Simulation summary

We ran SG4 on the (11-20) surface of SrLaCu2As2 (space group P-3m1) (8.3 Å film) (remark: doubtful: it includes the strain energy of another functional's geometry) and found that its surface energy γ is 1.2 J m-2.